formula	system	theory	remark	effective U for charge state +1 [eV]
C replacing Hf near the interface of an amorphous HfO₂ layer on amorphous SiO₂	0.1 Å deep in the a-SiO₂ layer measured from interface 2, bonded to 7 O	r2SCAN	one site in one model; includes a wider rearrangement of the stack; involves a charge at which the stack's own anions bond to each other; not converged with the cell's size; its depth differs with its charge; the same calculation in HSE06 missed its lab check	-0.37